Computed values

Calculations on Cd2Ti (space group No. 191) with DFT-PBEsol yield a lowest optical phonon frequency at Γ (imaginary shown as negative) of 42.93 cm-1. With PET-OMat-S (machine-learned potential), we obtain for CuMo3 (space group No. 10) a heat of formation of 0.21 eV per atom. Calculations on KRb5O2Te (space group No. 123) with DFT-PBEsol yield a lowest optical phonon frequency at Γ (imaginary shown as negative) of 38.59 cm-1. With PET-OMat-S (machine-learned potential), we obtain for ordered W0.5Mo0.5Ru (space group No. 123) a bulk modulus of 275 GPa. Calculations on ZnCuLa2Si2 (space group No. 187) with DFT-r2SCAN yield a heat of formation of -0.69 eV per atom. Calculations on Zr3Mg (space group No. 187) with DFT-HSE06 yield a lowest optical phonon frequency at Γ (imaginary shown as negative) of 54.09 cm-1. Calculations on AuNiRhTa (space group No. 119) with DFT-PBEsol yield a bulk modulus of 249 GPa. With SCAN, we obtain for ZnCa2O3 (space group No. 71) a computed band gap of 3.31 eV.